{"compound": "monoclinic La4Pd2Ga5", "space_group": "P2/m, monoclinic", "method": "r2SCAN", "unscreened plasma energy of free electrons [eV]": 3.46, "least unscreened plasma energy over polarisations [eV]": 2.50, "lowest plasmon [eV]": 12.60, "plasmonic quality −ε1/ε2 at 633 nm": 0.41, "sunlight absorbed by an opaque piece [%]": 37, "daylight through a 10 nm film [%]": 29}
{"compound": "BaMg6Sn2", "space_group": "P4/mmm", "method": "r2SCAN", "unscreened plasma energy of free electrons [eV]": 4.35, "least unscreened plasma energy over polarisations [eV]": 4.10, "lowest plasmon [eV]": 11.10, "plasmonic quality −ε1/ε2 at 633 nm": 0.50, "sunlight absorbed by an opaque piece [%]": 34, "daylight through a 10 nm film [%]": 19}
{"compound": "tetragonal Ba2IrPd3Sn4", "space_group": "P-4m2, tetragonal", "method": "r2SCAN", "unscreened plasma energy of free electrons [eV]": 4.14, "least unscreened plasma energy over polarisations [eV]": 2.45, "lowest plasmon [eV]": 11.58, "plasmonic quality −ε1/ε2 at 633 nm": 0.60, "sunlight absorbed by an opaque piece [%]": 38, "daylight through a 10 nm film [%]": 40}
{"compound": "tetragonal FePt2Cu", "space_group": "I4/mmm, tetragonal", "method": "r2SCAN", "unscreened plasma energy of free electrons [eV]": 6.30, "least unscreened plasma energy over polarisations [eV]": 5.92, "plasmonic quality −ε1/ε2 at 633 nm": 0.05, "sunlight absorbed by an opaque piece [%]": 36, "daylight through a 10 nm film [%]": 13, "width of hyperbolic range [eV]": 0.00}